First-principles data

A Pt-on-Al substitution in ordered In<sub>0.125</sub>Al<sub>0.875</sub>N [Cm] (ordered alloy, Wyckoff position 2a, coordinated by 4 N at an average distance of 1.91 Å) was studied in DD-RSH-CAM, where its nearest-neighbour Pt–N distance, charge state -3 equals 2.08 Å and its Pt displacement from the ideal lattice site, charge state -3 equals 0.74 Å.

Within HSE06, a Pt-on-Ga substitution in ordered Ga<sub>0.125</sub>Al<sub>0.875</sub>N [Cm] (alloy with an ordered atomic arrangement) is found to have a nearest-neighbour Pt–N distance, charge state +2 of 1.97 Å, a Pt displacement from the ideal lattice site, charge state +2 of 0.16 Å, a nearest-neighbour Pt–N distance, charge state +1 of 2.01 Å, a Pt displacement from the ideal lattice site, charge state +1 of 0.10 Å, a nearest-neighbour Pt–N distance, charge state 0 of 2.08 Å and a Pt displacement from the ideal lattice site, charge state 0 of 0.03 Å.